First-principles data

r2SCAN run on tetragonal Nb2VAuN [No. 123] finished: resistivity times mean free path along worst axis = 24.9 ×10⁻¹⁶ Ω m²
r²SCAN+rVV10 run on SrCaN [P21/m] finished: electrons per atom (filled shells, N 2p) = 4.9, band centre from the Fermi level (filled shells, N 2p) = -1.98 eV
r2SCAN run on monoclinic Sr3PtSn3 [No. 12] finished: calculated band gap with spin-orbit coupling = 0.00 eV
r²SCAN+U+rVV10 run on triclinic RbCoMnCl6 [No. 1] finished: electrons per atom (filled shells, Cl 3p) = 5.6, band centre from the valence band top (filled shells, Cl 3p) = -2.15 eV